Computed values

LDA predicts that Ti3Co2Au3 in P-62m (+3.38% shear strain between [11-20] and [0001]) has a theoretical band gap of 0.00 eV.